r2SCAN+rVV10 predicts that HfPtO₄ (C2/m, No. 12) (remark: doubtful: it includes the strain energy of another functional's geometry) has an E − E(I41md) of 183.9 meV per atom.